DFT results

NbFe6Ge4Si2 (space group P6/mmm) by LDA -> computed band gap 0.00 eV